Simulation summary

| compound | symmetry | system | method | result |
|---|---|---|---|---|
| In3Al2Sb3As2 | R3m | - | PET-OMat-S (machine-learned potential) | E_form -0.16 eV atom⁻¹ |
| Zn3CdSeS2Te | Cm | - | SOGGA | hole effective mass (harmonic mean over directions) 0.250 mₑ |
| RuNi3Si8 | Pm-3m | +0.8% biaxial strain in the (001) plane | DFT-PBEsol | electronic DOS in a window of about ±0.4 eV centered on the Fermi energy 0.244 states/eV per atom; mean in-plane stress σ∥ (positive = tensile) 1.110 GPa |
| K5AuI2Br2 | Cm | - | DFT (r2SCAN) | electron band mass 0.91 mₑ |
| Hg2Mg3S2Te3 | Imm2 | - | DFT (r2SCAN) | E_form -0.85 eV atom⁻¹ |
| Ca2RuPtO6 | C2/m | - | LDA (VWN) | electronic DOS in a window of about ±0.4 eV centered on the Fermi energy 0.388 states/eV per atom; degree of spin polarisation around EF -4.89 %; largest on-site spin moment 0.870 μ_B |
| Na3AgAu2C6 | C2/m | - | DFT (r2SCAN) | E_form 0.19 eV atom⁻¹ |
| ScMoB2 | Amm2 | - | hybrid DFT (HSE06) | electronic DOS in a window of about ±0.2 eV centered on the Fermi energy 0.299 states/eV per atom; average vF 5.478 10⁵ m/s |